{"compound": "NiSi", "space_group": "Pnma, orthorhombic", "system": "arsenic–oxygen pair, where arsenic replaces silicon and oxygen is displaced from the center of a vacant nickel site,, MnP-type, 96-site supercell, pair separation 2.89 Å, lattice-site separation 2.39 Å, no common host neighbors, O coordinated by 3 Si", "method": "RPBE on rescaled r2SCAN geometries", "remark": "not checked against measurements; may include binding to the vacancy beside O", "E_bind (> 0 attractive, < 0 repulsive) [eV]": 0.281}
{"compound": "gaseous SiH2FI", "system": "name: fluoroiodosilane", "method": "binary-encounter-Bethe (BEB) theory on G0W0 levels//ωB97X-D3(BJ)", "remark": "not checked against measurements", "peak position of the electron-impact ionization cross section [eV]": 66}
{"compound": "CH3 adsorbed on Ru(0001) precovered with 1.9 (Cp) per nm²", "system": "1.59 nm² cell", "method": "rev-vdW-DF2", "remark": "this method missed its lab check on clean surfaces; the clean surface's cell may differ in width", "E_ads − E_ads(clean surface), positive if weaker [eV]": 0.16}
{"compound": "rocksalt-structured ZnO with 16.7% of its cation sites taken by Na and 16.7% by Ga", "system": "no applied stress, one SQS realization with cell contents Zn32Na8Ga8O48", "method": "r2SCAN+rVV10", "remark": "this method missed its lab check", "energy relative to the wurtzite-type (B4) structure [meV per formula unit]": 10.3}
{"compound": "(101)-oriented alpha-cristobalite SiO2 with a surface concentration of 4.9 NH2/nm2", "system": "reaction N-H* + ZrCp(NMe2)3 → N-Zr(C5H5)(NMe2)2* + HNMe2 (first ligand exchange), 1.63 nm² supercell", "method": "r2SCAN+rVV10", "remark": "the surface is metastable, as it has a lower form", "Hirshfeld partial charge of the reacting Zr at the TS [e]": 0.92, "E_HOMO − E_vac of the slab after the reaction step with any gaseous product removed [eV]": -4.57, "E_LUMO − E_vac of the slab after reaction, with any gaseous byproduct removed [eV]": -0.84, "Δμ⊥ per cell after the step vs. the surface before it (positive outward, any gas product removed) [e Å]": -0.09}
{"compound": "HfO2", "space_group": "Pca2_1, orthorhombic", "system": "F–Si defect pair (F_O–Si_Hf), charge 0, spin 1/2, on the O site with 3 Hf at a mean 2.10 Å, about C1 symmetry, nucleus: O with 1 Si at 1.72 Å and 3 Hf at 2.27 to 2.33 Å, 1.72 Å from the atom with the most spin", "method": "hybrid DFT (HSE06)", "remark": "this charge is never the stable one; the electron may be partly the host's own", "Np↑ − Np↓ in the atom's PAW sphere [electrons]": 0.035}
{"compound": "a-InGaZnO4 (cooling rate 3 K/ps)", "system": "O atom (of a hydroxyl; neighbours Ga at 2.04 Å (which has 5 O), Zn at 2.16 Å (5 O), In at 2.18 Å (6 O); H at 1.001 Å; 1.0 Å from the defect) at interstitial H (charge +1; as a hydroxyl; nearest metals Zn at 2.3 Å, Ga at 2.4 Å, Zn at 2.4 Å, In at 2.6 Å and Zn at 2.7 Å), 1 eV line broadening, absolute energy scale set by the measured peak of ZnO", "method": "LAK with a full core hole on r2SCAN geometries", "remark": "such values missed their lab check; a learned potential made the glass", "X-ray absorption onset E_onset at the O K edge (0.25 Mb criterion) [eV]": 533.99, "intensity-weighted mean energy of the O K-edge absorption (528–548 eV) [eV]": 539.64, "O K-edge XAS peak position (only peak) [eV]": 538.7}
{"compound": "gaseous Ti(NH2)4", "system": "name: tetraamidotitanium", "method": "binary-encounter-Bethe (BEB) theory on G0W0 levels//ωB97X-D3(BJ)", "remark": "not checked against measurements", "total cross section for ionization by electron impact at 10 eV [Å²]": 0.326, "total cross section for ionization by electron impact at 12 eV [Å²]": 1.39, "total cross section for ionization by electron impact at 15 eV [Å²]": 3.37, "total cross section for ionization by electron impact at 20 eV [Å²]": 6.86, "total cross section for ionization by electron impact at 30 eV [Å²]": 11.5, "total cross section for ionization by electron impact at 50 eV [Å²]": 15.4}